Within a calculation of effective masses (r²SCAN on PBE0's structure, without spin-orbit coupling), GeSb2O5 (Cmc21) is found to have a mean hole mass of 2.57 mₑ, a hole mass in the lightest direction of 1.28 mₑ, a hole mass in the heaviest direction of 18.72 mₑ, a density-of-states mass of the holes of 5.04 mₑ, a holes' distance to the next band at their edge of 0.63 eV and a holes' least distance to the next band, among the states near their edge of 0.13 eV. Within r²SCAN, averaged at 300 K, over all directions, fluorite-type BaBr2 is found to have a mean hole mass of 1.06 mₑ. Sn3Ba3Si2O13 (P-62m, No. 189) was studied in r²SCAN, averaged at 300 K, over all directions, where its mean hole mass equals 5.25 mₑ. Within r²SCAN, averaged at 300 K, over all directions, gallium aluminum oxide (GaAlO3) (Pna21, No. 33) is found to have a mean hole mass of 7.52 mₑ. Within r²SCAN, averaged at 300 K, over all directions, alpha-SrGeO3 is found to have a mean hole mass of 4.42 mₑ. Within a calculation of effective masses (r²SCAN on HSE06's structure, without spin-orbit coupling), vanadium oxide (V2O5) (Pmmn, No. 59) is found to have a mean hole mass of 6.90 mₑ, a hole mass in the lightest direction of 4.32 mₑ, a hole mass in the heaviest direction of 14.3 mₑ, a density-of-states mass of the holes of 13.43 mₑ, a holes' distance to the next band at their edge of 0.01 eV and a holes' least distance to the next band, among the states near their edge of 0.00 eV. Within r²SCAN, without spin-orbit coupling, averaged at 300 K, over all directions, Tl2Pd3PtSe6 (R-3m) is found to have a mean hole mass of 0.96 mₑ. scandium tin sulfide (ScSnS3) (C2/m, No. 12) was studied in r²SCAN, without spin-orbit coupling, averaged at 300 K, over all directions, where its mean hole mass equals 0.66 mₑ.